{"compound": "amorphous SiO2 dried to 1.4 free OH per nm², with strained Si atoms exposed", "system": "full inhibitor layer of aniline (bound by aniline → C6H6N* + H*, opening a bond of the surface), 1.45 nm² cell, 1.4 molecules per nm²", "method": "ωB97M-V//r²SCAN+rVV10", "remark": "r2SCAN+rVV10 missed its lab check on layers' densities and losses; one more molecule would fit; one patch of a glass that a learned potential made; sensitive to the site; the layer with a gap isn't in its best packing; the slab has a lower form", "ΔEr of re-attaching the weakest-held molecule [eV]": -3.00}
{"compound": "orthorhombic TiSi2", "space_group": "Fddd", "system": "vacancy-assisted rhodium migration, on Ti's site, paired with a vacancy of Ti, axes a < b < c, rich limits set by the pure elements or spontaneous vacancies, ignoring other compounds", "method": "PBEsol on r²SCAN geometries", "remark": "the same calculation in r2SCAN missed its lab check; an upper bound; diffusion in real samples may be far faster", "diffusion activation energy at the equilibrium vacancy concentration under Ti-rich conditions [eV]": 7.84, "diffusion activation energy at the equilibrium vacancy concentration under Si-rich conditions [eV]": 5.83}